DFT results

crystal	symmetry	system	theory	electron affinity χ [eV]
tetragonal TlS(100) surface	I4/mcm	7.7 Å thick	HSE06 hybrid DFT	4.17